First-principles data

[HISS+SOC] Cs2KLa3TeSe5 (space group Cm, no. 8) (remark: doubtful: it includes the strain energy of another functional's geometry): Cs2KLa3Te6–Cs2KLa3Se6 mixing energy (C2/m endmembers as reference) = 5.602 meV per atom